| crystal | system | method | remark | result |
|---|---|---|---|---|
| the aqueous cleavage of the Si-H bond of Si(SiH3)F2-H (a cluster model of silicon) by NH2O⁻ | 3 further explicit waters, etchant at 1 mol/L, an alternative to the lowest path found, associative path | ωB97M-V/SMD//B3LYP-D4 | this method missed its lab check; rough, as a constrained structure stands in for a saddle | Gibbs free energy barrier at 25 °C (largest rise from the reactants or any preceding minimum) 59.5 kJ mol⁻¹ |
| interstitial O near the interface of amorphous Al2O3 on amorphous InGa3Zn2O8 | 2.9 Å into the amorphous Al2O3 from interface 2, bonded to 2 O at charge +2, bonded to 3 Al at charge -2 | r2SCAN | one site in one model; a metastable level in HSE06; the same calculation in HSE06 missed its lab check | defect level (-1/-2) above EV of a-InGa₃Zn₂O₈ 1.48 eV |